{"compound": "MoN5NbTi3", "space_group": "I4mm", "method": "LDA", "remark": "doubtful: it includes the strain energy of another functional's geometry", "energy of formation [eV per atom]": -1.69}
{"compound": "orthorhombic IrSi", "method": "SevenNet-l3i5 (machine-learned potential)", "energy of formation [eV per atom]": -0.70, "experiment": "formation enthalpy -134 kJ/mol (298 K)"}
{"compound": "MoO9Te2", "space_group": "Cmmm", "method": "GGA-PBE", "energy of formation [eV per atom]": -1.13}
{"compound": "Ti3MoSi8", "space_group": "C222", "method": "optB86b-vdW", "energy of formation [eV per atom]": -0.54}
{"compound": "MgCdZnO3", "space_group": "Imm2", "method": "GGA-PBE", "energy of formation [eV per atom]": -1.68}
{"compound": "KSbS2", "space_group": "R-3m", "method": "MACE-MPA-0+D3(BJ) (machine-learned potential)", "energy of formation [eV per atom]": -0.82}
{"compound": "ordered K0.5Li0.5Ta0.5Nb0.5O3", "space_group": "R3", "method": "GGA-PBEsol", "energy of formation [eV per atom]": -2.67}
{"compound": "Al2LaLuO6", "space_group": "Pm", "method": "SevenNet-0+D3(BJ) (machine-learned potential)", "energy of formation [eV per atom]": -3.21}
{"compound": "AuInSb2", "space_group": "R3m", "method": "PET-MAD-S 1.6 (machine-learned potential)", "energy of formation [eV per atom]": 0.03}
{"compound": "GeHfO4", "space_group": "P21/c", "method": "revPBE", "remark": "doubtful: it includes the strain energy of another functional's geometry", "energy of formation [eV per atom]": -2.28}
{"compound": "ordered Mg0.25Cd0.375Hg0.375O", "space_group": "Pm", "method": "LDA", "remark": "doubtful: it includes the strain energy of another functional's geometry", "energy of formation [eV per atom]": -1.33}
{"compound": "TaMoSe2Te2", "space_group": "P3m1", "method": "PBE+D3(BJ)", "energy of formation [eV per atom]": -0.49}
{"compound": "Ge7Se6Te", "space_group": "C2/m", "method": "LAK", "energy of formation [eV per atom]": -0.01}
{"compound": "SrZrBi2", "space_group": "R-3m", "method": "GGA-PBEsol", "energy of formation [eV per atom]": -0.62}
{"compound": "zircon ErO4V", "method": "PBE+U", "energy of formation [eV per atom]": -3.22}
{"compound": "CrN3TaTi", "space_group": "P3m1", "method": "GGA-PBE", "remark": "doubtful", "energy of formation [eV per atom]": -0.94}